Calculated properties

## La2 O6 Pb1 Ti1 (space group R-3)
SevenNet-0 (machine-learned potential) results
lowest q = 0 optical phonon frequency ν_opt (minus sign if imaginary): 69.17 cm-1

## Ag2 Cu3 Ni1 (space group P-3m1)
DFT (PBEsol) results
lowest q = 0 optical phonon frequency ν_opt (minus sign if imaginary): 50.36 cm-1